First-principles data

R-3m MgAl2Se4(0001) on Pnma SrY2O4(001) was studied in r2SCAN+rVV10, where its work per unit area to separate the interface into two free surfaces equals 0.35 J/m², its shortest interfacial contact distance equals 3.09 angstrom and its potential step due to the interface dipole equals 0.04 eV.
Within r2SCAN with HSE06 band edges, Sc3In on c-BN(110) (remark: this method failed its lab check) is found to have an electron Schottky barrier of 3.05 eV and a hole Schottky barrier of 2.73 eV.